First-principles data

formula	space group	system	theory	remark	result
MgCd3S2TeSe	Cm	-	rMGGAC	-	hole effective mass (harmonic mean over directions) 0.486 m0
In2AlGaTe3Se	#8	-	MS0	-	me* 0.31 m0
AgSb2Sn	#99	-	HSE	-	calculated bandgap 0.00 eV
LaFe2C2	I4/mmm	+1.5% biaxial strain in the (001) plane	MS1	-	near-Fermi-level density of states (DOS, window half-width ≈ 0.2 eV) 0.580 states/eV per atom; strain-induced change in total energy 2.879 meV/atom; half-trace of the in-plane stress tensor (compression negative) 3.095 GPa
Sc2InAlN4	#10	+3.6% uniaxial deformation along [100], cell otherwise fixed	evGW0@PBEsol	-	calculated bandgap 2.74 eV
MgCdZn2Se4	#160	cell parameters taken from MgCdZn2S4	GGA-PBEsol	without LO-TO splitting	maximum zone-center phonon frequency (no LO-TO splitting) 373 cm⁻¹
MnPtCu2	#139	-	r²SCAN	-	lowest zone-center optical phonon frequency (negative if imaginary) 145.2 cm⁻¹
Zr4HfGa	#123	-	HISS	-	calculated bandgap 0.00 eV